Calculated properties

crystal  space group  functional  remark  energy of mixing from NaLiMnI4 and NaLiMnBr4 in the I-4 structure [meV/atom]
NaLiMnIBr₃  P1  r2SCAN meta-GGA  doubtful: the cell and its end members may not have kept one structure  -0.224